Calculated properties

Compound  Symmetry  Case  Method  Remark  Result
CsBiTe2  P63/mmc  (10-12) surface  r2SCAN+rVV10  -  surface energy γ 0.3 J/m^2
cubic Mn2TaAl  #225  -  r2SCAN meta-GGA  -  volume per atom 15 A^3/atom
HfTa2C  R-3m  -  r2SCAN meta-GGA  -  ρ 14.43 g/cc; ΔE vs. competing phases 146 meV per atom; cohesive energy 7.89 eV per atom; electronic density of states at the Fermi level N(EF) 0.78 per eV per atom
monoclinic CsRb(SH)(SeH)  #13  -  r2SCAN+rVV10  -  bulk modulus B 18 GPa
monoclinic Li2ScHfN3  #11  neutral vacant N site, N-rich conditions  r2SCAN meta-GGA  -  defect formation enthalpy ΔHf 4.3 eV
tetragonal Sr10Ca2Al14O32Te  #82  (130) face  r2SCAN meta-GGA  -  surface energy γ 1.1 J/m^2
rhombohedral NbTe2 (niobium ditelluride)  #160  -  r2SCAN+D4  -  formation energy per atom -0.6 eV per atom
monoclinic Ba2YF7  #15  -  r2SCAN meta-GGA  -  shear elastic modulus 21 GPa; elastic modulus 59 GPa
monoclinic Ti10O19  #12  -  DFT (PBEsol)  -  shear elastic modulus 66 GPa; elastic modulus 177 GPa
orthorhombic Sr4GeTe2  #55  neutral vacant Te site, Te-rich conditions  r2SCAN+rVV10  -  defect formation enthalpy ΔHf 4.6 eV
orthorhombic RbReO4 (rubidium perrhenate)  #62  (110) face  r2SCAN+rVV10  -  surface energy γ 0.3 J/m^2
triclinic K7Ga9S16  #1  -  r2SCAN+rVV10  -  bulk modulus B 34 GPa
Fe8MoO3(PO4)(P2O7)3  P1  -  r2SCAN+U  -  magnetization M 0.0 μB per atom
rock-salt barium telluride  -  -  HSE06 hybrid DFT  -  calculated electronic band gap 2.3 eV
orthorhombic MgSiP2 (magnesium silicon phosphide)  #33  -  the study of doping limits (r2SCAN, against HSE06's band edges)  -  VBM-referenced Fermi energy at the hole-doping limit 0.36 eV; CBM energy minus n-type Fermi-level pinning energy 0.14 eV; larger of the doping-limit offsets EC − E_lim(n) and E_lim(p) − EV 0.36 eV
orthorhombic CsCu2TaS4  #40  -  r2SCAN+rVV10  -  ρ 4.79 g/cc; ΔE vs. competing phases -25 meV per atom; cohesive energy 4.75 eV per atom
trigonal La2IrBr2  #164  -  r2SCAN meta-GGA  -  ρ 6.48 g/cc; ΔE vs. competing phases 65 meV per atom; cohesive energy 5.13 eV per atom; electronic density of states at the Fermi level N(EF) 0.64 per eV per atom
orthorhombic ScAl2N3  #71  -  r2SCAN meta-GGA  -  formation energy per atom -1.6 eV per atom
monoclinic Y3SbTe6  #12  -  r2SCAN+rVV10  -  magnetization M 0.0 μB per atom
trigonal Ti6TaV7S26  #147  -  r2SCAN meta-GGA  -  maximum local moment m_max 1.82 μ_B; magnetization 0.00 T; energy of the lowest non-ferromagnetic order relative to the ferromagnetic state -4 meV per magnetic atom
trigonal NaMgAlB26C6N20  #143  -  r2SCAN meta-GGA  -  calculated electronic band gap 0.0 eV
Er4Mg3Si2  P2/m  (012) surface  r2SCAN meta-GGA  -  surface energy γ 1.0 J/m^2
hexagonal KZr2O2N  #194  non-spin-polarized  r2SCAN meta-GGA  -  ρ 5.38 g/cc; cohesive energy 6.11 eV per atom; electronic density of states at the Fermi level N(EF) 0.042 per eV per atom
full-Heusler Ru2VGe  -  (110) face  r2SCAN meta-GGA  on (110), O next to V, H to Ru and V  r2SCAN E_act for H2O_ads dissociation 0.52 eV; r2SCAN transition-state energy for H2O dissociation -0.29 eV; EFS(H2O dissociation, adjacent fragments, r²SCAN) -1.80 eV